First-principles data

G0W0@r2SCAN + r2SCAN+rVV10 relaxation energies gives As at the Mo position (As_Mo) in rhombohedral MoS2 (remark: a charge may not be stable; not converged with the cell's size; not checked against measurements) a (-/2-) double acceptor level above the valence band of 1.33 eV.

LDA on r2SCAN+rVV10 geometries predicts that Mg in place of Ga paired with O in place of N at the 180° domain wall on (10-10) in wurtzite GaN (the zigzag inversion boundary IDB*, charge 0, defect at (0.333, 0.667, 0) and (-0.333, 0.333, 0) of the non-polar parent's cell, one defect per 99 Å² of wall) (remark: not checked against measurements) has a defect–domain-wall binding energy (positive = attractive) of 0.305 eV and a magnitude of ΔE between the domains on either side of the wall of 0.000 eV.